{"formula": "GaAs", "sg": "F-43m", "case": "Mn on Ga's site at the Ga core of the perfect 60° dislocation, Burgers vector 1/2⟨110⟩, line along ⟨110⟩, glide plane (111), core structure: glide set, with a 5/7 ring and a single period, one defect per 16.0 Å of line", "xc": "HSE06 on r2SCAN geometries", "remark": "the same calculation in r2SCAN missed its lab check in Si; includes the potential of a charged line, which depends on the cell", "segregation energy to the dislocation for charge state -1, sign chosen so that positive means attraction [eV]": 0.64}
{"formula": "Si", "sg": "Fd-3m", "case": "Pd on Si's site at the Frank partial of interstitial type, Burgers vector 1/3⟨111⟩, line along ⟨110⟩, fault plane (111), core structure: 5/7 ring, with every atom fourfold, one defect per 15.4 Å of line", "xc": "HSE06 on r2SCAN geometries", "remark": "the same calculation in r2SCAN missed its lab check", "segregation energy to the dislocation for charge state 0, sign chosen so that positive means attraction [eV]": 1.84}
{"formula": "SiC", "sg": "P63mc", "case": "B on Si's site at the threading edge (a-type) dislocation, 4H polytype, Burgers vector 1/3⟨11-20⟩, line along [0001], glide plane (1-100), lowest core structure found, one defect per 10.1 Å of line", "xc": "dielectric-dependent r2SCAN hybrid on r2SCAN geometries", "remark": "the same calculation in r2SCAN missed its lab check in Si; the core shifts or is rebuilt, so it depends on the defects' spacing; may not be converged with the cell's size; a better reconstructed core would probably bind less", "segregation energy to the dislocation for charge state -1, sign chosen so that positive means attraction [eV]": 2.37}
{"formula": "Ge", "sg": "Fd-3m", "case": "Ti on Ge's site at the 90° Shockley partial, Burgers vector 1/6⟨112⟩, line along ⟨110⟩, glide plane (111), core structure: glide set, with the single-period reconstruction, one defect per 16.1 Å of line", "xc": "HSE06 on r2SCAN geometries", "remark": "the same calculation in r2SCAN missed its lab check in Si; the clean core has a lower form, which was corrected for; an electronic state is unsure", "defect–dislocation binding energy at EF = EV + 0.04 eV, positive for attraction [eV]": 1.24, "defect–dislocation binding energy at EF = EV + 0.61 eV, positive for attraction [eV]": 1.35}
{"formula": "InP", "sg": "F-43m", "case": "Cu on In's site at the In core of the perfect 60° dislocation, Burgers vector 1/2⟨110⟩, line along ⟨110⟩, glide plane (111), core structure: glide set, with a 5/7 ring and a single period, one defect per 16.7 Å of line", "xc": "HSE06 on r2SCAN geometries", "remark": "the same calculation in r2SCAN missed its lab check in Si", "defect–dislocation binding energy at midgap EF, q = 0 at the core and q = -2 in the bulk, positive for attraction [eV]": 1.55, "segregation energy to the dislocation for charge state 0, sign chosen so that positive means attraction [eV]": 2.05, "segregation energy to the dislocation for charge state -2, sign chosen so that positive means attraction [eV]": 0.90}